DFT results

## InGaZnO4 in the amorphous phase, In atom (bonded to 6 O; 3.72 Å from the defect) at an O vacancy holding one H (charge +1; as H on metal; the missing O was bonded to 1 In, 1 Ga and 1 Zn; nearest metals Ga at 2.0 Å, Zn at 2.0 Å, In at 2.5 Å, Zn at 3.2 Å and In at 3.4 Å)
HSE06 on r²SCAN geometries results
remark: such values missed their lab check, which had only other elements; a learned potential made the glass
C_Q(¹¹⁵In): 164 MHz